Simulation summary

According to harmonic transition-state theory on optB88-vdW//rev-vdW-DF2, the reaction Ru(EtCp)(dmpd)* → Ru(dmpd)* + (EtCp)* on Ru(10-15) precovered with 5.9 O per nm² (1.69 nm² cell, dmpd: 2,4-dimethylpentadienyl) (remark: the same calculation in rev-vdW-DF2 missed its lab check on clean surfaces' barriers; the layer rearranges into a higher form than its reference, and a lower one may exist; the barrier may be far too high, as the path may not begin at the reactant's lowest pose; the search may have missed a lower arrangement of the layer; may be too fast, as any rise to the separated fragments isn't counted) has a lg(k_fwd/s⁻¹) at 200 °C of -10.4, a lg(k_fwd/s⁻¹) at 300 °C of -6.1 and a lg(k_fwd/s⁻¹) at 400 °C of -3.2. According to harmonic transition-state theory on r²SCAN+rVV10//rev-vdW-DF2, the surface reaction RhCl(PF3)2* + B* ⟶ Rh(PF3)2* + BCl* on the Rh(100) slab (remark: the same calculation in rev-vdW-DF2 missed its lab check on barriers; a bond is so stretched that an adsorbate may be little more than its pieces; the barrier may be far too high, as the path may not begin at the reactant's lowest pose) has a lg(kf/s⁻¹) at 200 °C, site-normalised, unit coverages of 0.2, a lg(kf/s⁻¹) at 300 °C, site-normalised, unit coverages of 2.3 and a lg(kf/s⁻¹) at 400 °C, site-normalised, unit coverages of 3.9. According to harmonic transition-state theory on rev-vdW-DF2, Al–Cl scission in adsorbed Al(N(CH3)2)3Cl yielding surface-bound Al(N(CH3)2)3 and Cl fragments on Al/Ru-terminated RuAl(110) (remark: this method missed its lab check on barriers) has a lg(k_fwd/s⁻¹) at 200 °C of 8.3, a lg(k_fwd/s⁻¹) at 300 °C of 9.2, a lg(k_fwd/s⁻¹) at 400 °C of 9.9 and a log10 of the reverse reaction rate per site in s⁻¹ at unit coverages and 300 °C of 5.6. According to harmonic transition-state theory on RPBE//rev-vdW-DF2, the surface reaction SiH2I2(ad) → SiHI2(ad) + H(ad) on the Si termination of C54-TiSi2(111) in the presence of 10.3 preadsorbed Cl atoms per nm² (simulation cell of 1.36 nm² in the surface plane) (remark: the surface itself rearranges; the layer rearranges into a lower form than its reference; the layer has a lower arrangement that the search missed; counts from the reactant's rearranged layer; may include a further rebuilding of the surface; the barrier may be too low, as DFT didn't follow the whole path; the reactant is unbound in this method, so this means little) has a lg(k_fwd/s⁻¹) at 200 °C of -8.4, a lg(k_fwd/s⁻¹) at 300 °C of -4.6 and a lg(k_fwd/s⁻¹) at 400 °C of -2.0. According to harmonic transition-state theory on RPBE//rev-vdW-DF2, the bond scission step ScBr3* → ScBr2* + Br* on the Al/Sc-terminated (111) facet of Al3Sc at an initial coverage of 10.3 H* per nm² (simulation cell of 1.16 nm² in the surface plane) (remark: the barrier may be too high, as the path starts above the reactants' lowest state; no saddle was found on the path; may be too fast, as any rise to the separated fragments isn't counted) has a lg(k_fwd/s⁻¹) at 200 °C of 2.7, a lg(k_fwd/s⁻¹) at 300 °C of 4.6, a lg(k_fwd/s⁻¹) at 400 °C of 6.0 and a log10(sr) at 300 °C, with sr the reactive sticking coefficient without blocking by the layer of -2.2. According to harmonic transition-state theory on r²SCAN+rVV10//rev-vdW-DF2, the reaction Ti(CH3)2Cp2* → Ti(cyclo[CCHCHCHCH])(CH3)2(Cp)* + H* on N/Ti-terminated TiN(100) (remark: the same calculation in rev-vdW-DF2 missed its lab check on barriers) has a lg(k_fwd/s⁻¹) at 200 °C of 1.8, a lg(k_fwd/s⁻¹) at 300 °C of 3.5, a lg(k_fwd/s⁻¹) at 400 °C of 4.8, a log10 of the reverse reaction rate per site in s⁻¹ at unit coverages and 300 °C of 4.0 and a log₁₀ of the surface reaction probability per collision from the gas phase at 300 °C of -4.7. At the harmonic transition-state theory on optB88-vdW//rev-vdW-DF2 level, the reaction Al(N(CH3)2)2(Me-amd)* → Al(N(CH3)2)(Me-amd)* + N(CH3)2* on Al-terminated Ni2Al3(10-11) (Me-amd: N,N'-dimethylacetamidinate) (remark: the same calculation in rev-vdW-DF2 missed its lab check on barriers; the barrier may be far too high, as the path may not begin at the reactant's lowest pose) shows a lg(k_fwd/s⁻¹) at 200 °C of 5.2, a lg(k_fwd/s⁻¹) at 300 °C of 7.0, a lg(k_fwd/s⁻¹) at 400 °C of 8.3, a log10 of the reverse reaction rate per site in s⁻¹ at unit coverages and 300 °C of 2.8 and a log₁₀ of the surface reaction probability per collision from the gas phase at 300 °C of 0.0. At the harmonic transition-state theory on r²SCAN+rVV10//rev-vdW-DF2 level, the reaction Ta((CH3)3CN)(N(CH3)2)2(NH2)* + H* → Ta((CH3)3CN)(N(CH3)2)(NH2)* + HN(CH3)2* on N-terminated ε-TaN(10-11) (remark: the same calculation in rev-vdW-DF2 missed its lab check on barriers) shows a lg(kf/s⁻¹) at 200 °C, site-normalised, unit coverages of -7.9, a lg(kf/s⁻¹) at 300 °C, site-normalised, unit coverages of -4.0 and a lg(kf/s⁻¹) at 400 °C, site-normalised, unit coverages of -1.3. According to harmonic transition-state theory on rev-vdW-DF2, the reaction Al(CH3CH(CH2)CH3)2(acac)* → Al(CH3CH(CH2)CH3)2* + acac* on Al-terminated NiAl(100) (acac: acetylacetonate) (remark: this method missed its lab check on barriers; only an estimate, as no saddle converged) has a lg(k_fwd/s⁻¹) at 200 °C of 3.0, a lg(k_fwd/s⁻¹) at 300 °C of 5.0, a lg(k_fwd/s⁻¹) at 400 °C of 6.4, a log10 of the reverse reaction rate per site in s⁻¹ at unit coverages and 300 °C of 5.6 and a log₁₀ of the surface reaction probability per collision from the gas phase at 300 °C of 0.0. According to harmonic transition-state theory on rev-vdW-DF2, the elementary step *CH3N(CH3)CHC(CH2)O → *CH3N(CH2)CHC(CH2)O + *H on the Ni/Si-terminated (010) facet of NiSi in the cell setting with b < a < c (remark: this method missed its lab check on barriers) has a lg(k_fwd/s⁻¹) at 200 °C of 2.0, a lg(k_fwd/s⁻¹) at 300 °C of 4.1, a lg(k_fwd/s⁻¹) at 400 °C of 5.5 and a log10 of the reverse reaction rate per site in s⁻¹ at unit coverages and 300 °C of -0.1. At the harmonic transition-state theory on RPBE//rev-vdW-DF2 level, the reaction SiCl3CH3* → CH3* + SiCl3* on Co/Si-terminated CoSi2(110) (remark: a lower path, on which other bonds change too, may exist; the reactant is unbound in this method, so this means little) shows a lg(k_fwd/s⁻¹) at 200 °C of -10.1, a lg(k_fwd/s⁻¹) at 300 °C of -6.3 and a lg(k_fwd/s⁻¹) at 400 °C of -3.6. At the harmonic transition-state theory on RPBE//rev-vdW-DF2 level, the SiFI2* → SiI2* + F* step on ZrSi2(021) with Si termination and axes c < a < b shows a lg(k_fwd/s⁻¹) at 200 °C of 3.5, a lg(k_fwd/s⁻¹) at 300 °C of 5.0, a lg(k_fwd/s⁻¹) at 400 °C of 6.1 and a log10 of the reverse reaction rate per site in s⁻¹ at unit coverages and 300 °C of 2.6. At the harmonic transition-state theory on optB88-vdW//rev-vdW-DF2 level, the reaction ZrBr4* + H* → ZrBr3* + HBr* on Al-terminated D023-ZrAl3(110) (remark: the same calculation in rev-vdW-DF2 missed its lab check on barriers; the path's real top is probably higher; only an estimate, as no saddle converged) shows a lg(kf/s⁻¹) at 200 °C, site-normalised, unit coverages of -10.0, a lg(kf/s⁻¹) at 300 °C, site-normalised, unit coverages of -5.6, a lg(kf/s⁻¹) at 400 °C, site-normalised, unit coverages of -2.5 and a log10 of the reverse reaction rate per site in s⁻¹ at unit coverages and 300 °C of 12.6. According to harmonic transition-state theory on RPBE//rev-vdW-DF2, the decomposition of surface-bound MoOCl3 to surface-bound MoCl3 and O on Mo(110) with 14.3 coadsorbed Zn atoms per nm² (simulation cell of 1.12 nm² in the surface plane) (remark: may be too fast, as any rise to the separated fragments isn't counted) has a lg(k_fwd/s⁻¹) at 200 °C of -5.8, a lg(k_fwd/s⁻¹) at 300 °C of -2.5, a lg(k_fwd/s⁻¹) at 400 °C of -0.2 and a log₁₀ of the surface reaction probability per collision from the gas phase at 300 °C of -17.7. According to harmonic transition-state theory on r²SCAN+rVV10//rev-vdW-DF2, CH3C* dissociation into CH3* and C* on the Si/Ti-terminated Ti5Si3(0001) surface (remark: the same calculation in rev-vdW-DF2 missed its lab check on barriers; run without spin, with rev-vdW-DF2's change with spin added; the program warned about an electronic state; the barrier may be far too high, as the top wasn't joined to the reactant; no saddle, as the path falls straight to the products) has a lg(k_fwd/s⁻¹) at 200 °C of 2.3, a lg(k_fwd/s⁻¹) at 300 °C of 4.0 and a lg(k_fwd/s⁻¹) at 400 °C of 5.2. According to harmonic transition-state theory on rev-vdW-DF2, the reaction Ir(EtCp)(chd)* + O* → Ir(cyclo[C(CHCH3)CHCHCHCH])(chd)* + OH* on Ir(111) precovered with 5.0 O per nm² (1.61 nm² cell, chd: 1,3-cyclohexadiene) (remark: this method missed its lab check on clean surfaces' barriers; an adsorbed state may be short-lived; may be too fast, as any rise to the separated fragments isn't counted) has a lg(kf/s⁻¹) at 200 °C, site-normalised, unit coverages of 2.2, a lg(kf/s⁻¹) at 300 °C, site-normalised, unit coverages of 4.1 and a lg(kf/s⁻¹) at 400 °C, site-normalised, unit coverages of 5.5. At the harmonic transition-state theory on RPBE//rev-vdW-DF2 level, the reaction Al(N(CH3)2)(Cp)* → Al(Cp)* + N(CH3)2* on Al/Cu-terminated θ-CuAl2(101) shows a lg(k_fwd/s⁻¹) at 200 °C of 10.0, a lg(k_fwd/s⁻¹) at 300 °C of 10.5, a lg(k_fwd/s⁻¹) at 400 °C of 10.9 and a log10 of the reverse reaction rate per site in s⁻¹ at unit coverages and 300 °C of 8.2. At the harmonic transition-state theory on rev-vdW-DF2 level, the surface reaction Mo(NH2)(CO)4(ads) → Mo(NH)(CO)4(ads) + H(ads) on the Mo/N-terminated (001) plane of β-Mo2N (remark: this method missed its lab check on barriers; a ligand is bound by another atom than usual; the barrier may be far too high, as the path may not begin at the reactant's lowest pose) shows a lg(k_fwd/s⁻¹) at 200 °C of -0.7, a lg(k_fwd/s⁻¹) at 300 °C of 1.8 and a lg(k_fwd/s⁻¹) at 400 °C of 3.6. According to harmonic transition-state theory on r²SCAN+rVV10//rev-vdW-DF2, iodine transfer from cyclo[CH(SiI2)CHCHCHCH]* to the Si-terminated hexagonal-phase MoSi2(10-11) surface, giving cyclo[CH(SiI)CHCHCHCH]* + I* (remark: the same calculation in rev-vdW-DF2 missed its lab check on barriers; the surface itself rearranges; the saddle has no imaginary mode on a rigid slab; the barrier may be too low, as DFT didn't follow the whole path) has a lg(k_fwd/s⁻¹) at 200 °C of 9.0, a lg(k_fwd/s⁻¹) at 300 °C of 9.6, a lg(k_fwd/s⁻¹) at 400 °C of 10.0 and a log10 of the reverse reaction rate per site in s⁻¹ at unit coverages and 300 °C of -0.4. According to harmonic transition-state theory on optB88-vdW//rev-vdW-DF2, the reaction SiH3Cl* → SiH3* + Cl* on Ni-terminated δ-Ni2Si(100) (axes b < a < c) precovered with 5.7 Cl per nm² (simulation cell of 1.05 nm² in the surface plane) (remark: the same calculation in rev-vdW-DF2 missed its lab check on clean surfaces' barriers; the layer rearranges into a higher form than its reference, and a lower one may exist; the barrier may be too high, as the path starts above the reactants' lowest state) has a lg(k_fwd/s⁻¹) at 200 °C of 8.7, a lg(k_fwd/s⁻¹) at 300 °C of 9.4 and a lg(k_fwd/s⁻¹) at 400 °C of 9.9. According to harmonic transition-state theory on RPBE//rev-vdW-DF2, iodine transfer to the surface (SiI2* → SiI* + I*) on Si-terminated TaSi2(10-12) with an initial Si adatom density of 15.7 nm⁻² (simulation cell of 1.53 nm² in the surface plane) (remark: the surface itself rearranges; the layer rearranges into a lower form than its reference; the barrier may be too high, as the path starts above the reactants' lowest state; counts from the reactant's rearranged layer; the top may be too high, as its layer is in a higher form than the reactant's; the layer is metastable) has a lg(k_fwd/s⁻¹) at 200 °C of 8.0, a lg(k_fwd/s⁻¹) at 300 °C of 8.8, a lg(k_fwd/s⁻¹) at 400 °C of 9.4 and a log10 of the reverse reaction rate per site in s⁻¹ at unit coverages and 300 °C of 6.8. According to harmonic transition-state theory on rev-vdW-DF2, the reaction CHCHCCHCCHCH* → CHCHCCHC* + C2H2* on Al/Cu-terminated η2-CuAl(001) (axes b < c < a) (remark: this method missed its lab check on barriers) has a lg(k_fwd/s⁻¹) at 200 °C of -9.4, a lg(k_fwd/s⁻¹) at 300 °C of -5.4, a lg(k_fwd/s⁻¹) at 400 °C of -2.7 and a log10 of the reverse reaction rate per site in s⁻¹ at unit coverages and 300 °C of 3.3. At the harmonic transition-state theory on rev-vdW-DF2 level, the reaction SiHCl3* → SiHCl2* + Cl* on Si-terminated NbSi2(10-12) precovered with 5.2 I per nm² (1.53 nm² cell) (remark: this method missed its lab check on clean surfaces' barriers; the surface itself rearranges) shows a lg(k_fwd/s⁻¹) at 200 °C of -4.9, a lg(k_fwd/s⁻¹) at 300 °C of -2.0 and a lg(k_fwd/s⁻¹) at 400 °C of 0.0. According to harmonic transition-state theory on RPBE//rev-vdW-DF2, the reaction H2* → 2 H* on Al-terminated Al3Ti(110) precovered with 11.4 Cl per nm² (1.4 nm² cell) (remark: the surface itself rearranges; an adsorbed state may be short-lived; the layer has a lower arrangement that the search missed; the barrier may be far too high, as the path may not begin at the reactant's lowest pose; may include a further rebuilding of the surface; a lower path may have been missed; DFT didn't follow the whole path) has a lg(k_fwd/s⁻¹) at 200 °C of 0.1, a lg(k_fwd/s⁻¹) at 300 °C of 1.7 and a lg(k_fwd/s⁻¹) at 400 °C of 2.9.